Calculated properties

At the DD-RSH-CAM level, substitutional germanium on the carbon site (Ge<sub>C</sub>) in 4H-SiC [P6<sub>3</sub>mc] (2b site, CN = 4 (Si), d<sub>avg</sub> = 1.88 Å) shows a distance from the Ge atom to its nearest neighbour, Si (charge +2) of 2.20 Å, a displacement of the Ge atom from the lattice site (charge +2) of 0.06 Å, a distance from the Ge atom to its nearest neighbour, Si (charge +1) of 2.18 Å, a displacement of the Ge atom from the lattice site (charge +1) of 0.04 Å, a distance from the Ge atom to its nearest neighbour, Si (charge 0) of 2.17 Å and a displacement of the Ge atom from the lattice site (charge 0) of 0.00 Å.